Computed values

Formula; Method; Remark; Distance to the closest Co atom at the transition state for the easiest surface hop [Å]; Height above the topmost atom of the clean surface at the saddle point of the lowest-barrier hop [Å]; QTAIM (Bader) charge at the saddle point of the lowest-barrier hop [e]; Absolute Hirshfeld spin moment of the adatom at the saddle point of the easiest hop [Bohr magnetons]
a single Cu adatom on Co(0001) with Al in a quarter of its top layer; RPBE; the added element's arrangement is assumed; 2.31; 1.75; -0.19; 0.01